- InBi (100) (space group P4/nmm), 7.3 Å slab: r2SCAN+D3(BJ) (remark: doubtful: it includes the strain energy of another functional's geometry) surface energy σ 0.61 J m-2
- hcp Sn (0001), 5.3 Å slab: r2SCAN WF 4.22 eV [observed: Sn (β, I41/amd): work function = 4.5 eV (outgassed surface, photoelectric threshold)]
- CrRh3 (space group Pm-3m), Ti substituting for Cr, 1 in 8: mTASK DOS within ~0.4 eV of EF 0.924 states/eV per atom, degree of spin polarisation around EF 27.17 %, net μ_spin per cell 15.25 μB, maximum site-projected spin moment 3.452 μB
- K₂CrOF₅ (space group C2/c), neutral vacant potassium site (Va(K)), supercell of 36 atoms: r2SCAN net μ_spin per cell 3 μB, maximum site-projected spin moment 0.781 μB
- InGa₂TeSe₂ (space group Cm), two-dimensional crystal, thickness 1 layer: rVV10 cleaving energy 0.33 J m-2
- Pd₆Au₅Ag (space group P2/m): HSE06 DOS within ~0.4 eV of EF 0.417 states/eV per atom
- Mg5Au3 (space group I4/mcm): PBEsol lowest zone-center optical phonon frequency (negative if imaginary) 38.43 cm⁻¹
- ordered Hf₂Ge₀.₅Si₀.₅ (space group P4/mcc): PBEsol (remark: without LO-TO splitting) highest optical phonon frequency at Γ 343 cm⁻¹
- rutile MgF₂: LDA (remark: doubtful: it includes the strain energy of another functional's geometry) E_f -3.82 eV atom⁻¹ [observed: formation enthalpy = -263.5 kcal/mol, or -3.809 eV/atom (single crystal, 298 K)]
- Sr₂NbO₄ (100) (space group I4/mmm), 10.0 Å slab: HSEsol WF 2.10 eV
- WMo₃Se₃Te₅ (space group P1), neutral vacant selenium site (Va(Se)) (site 3 of 3), supercell of 24 atoms: N12-SX calculated maximum gap around the Fermi energy 0.756 eV, calculated ε(lowest unoccupied) − ε(highest occupied) 0.756 eV
- ZrSeTe (space group Cm): HSE06+D3(BJ) DOS within ~0.4 eV of EF 0.141 states/eV per atom